At the MEAM (force field) level, 3C-CSi shows an energy difference ΔE with respect to the P3m1 phase of -3.75 meV atom⁻¹.
According to SCAN, Cd<sub>2</sub>SeTe (P-4m2) (remark: doubtful: it includes the strain energy of another functional's geometry) has an energy difference ΔE with respect to the P3m1 phase of -4.60 meV atom⁻¹.
According to SevenNet-l3i5 (machine-learned potential), SSeZn<sub>2</sub> (P-4m2) has an energy difference ΔE with respect to the P3m1 phase of -4.77 meV atom⁻¹.